First-principles data

Within rev-vdW-DF2, hexagonal niobium diboride (under uniaxial strain of -1% in the [0001] direction) is found to have a density of states within about 0.2 eV of the Fermi level of 0.328 states/eV per atom and a mean Fermi velocity of 8.373 10⁵ m/s.
Within DFT-LDA, orthorhombic SrCuOS (Pmmm, No. 47) (remark: doubtful) is found to have a density of states within about 0.2 eV of the Fermi level of 0.323 states/eV per atom.
trigonal Re2SSe3 (P3m1, No. 156) (in the W2SSe3 lattice) was studied in rVV10, where its density of states within about 0.2 eV of the Fermi level equals 0.815 states/eV per atom.
Within vdW-DF-cx, tetragonal Fe2CoPd intermetallic (P4/mmm, No. 123) (-4.5% (001) biaxial strain, out-of-plane dimension fixed) is found to have a density of states within about 0.2 eV of the Fermi level of 0.895 states/eV per atom, a mean Fermi velocity of 3.011 10⁵ m/s, a spin polarisation near the Fermi level of -57.01 % and a largest spin moment on one atom of 2.677 μB.